crystal	case	functional	remark	O 1s XPS binding energy shift (initial-state approximation) referenced to the mean of all O sites in the defect-free film [eV]	O 1s BE shift (initial state only, same atom, defective minus pristine) [eV]
amorphous-phase InGaZnO₄	O atom (bonded to 1 Ga and 2 Zn; 3.43 Å from the defect) at an O vacancy (charge 0; the missing O was bonded to 1 Ga and 2 Zn; nearest metals Zn at 1.8 Å, Zn at 2.4 Å, Ga at 3.5 Å, Zn at 3.6 Å and Zn at 3.6 Å)	r2SCAN meta-GGA	not checked against measurements; a learned potential made the glass; it may ionize in a larger cell; includes a lasting rearrangement of the glass; with the core hole its sign may differ	-0.14	-0.16